Computed values

## TiSiO4 (P-6m2), neutral Si vacancy, 36-atom cell
DFT (PBEsol) results
net spin magnetic moment per cell: 4 μB
maximum site-projected spin moment: 0.809 μB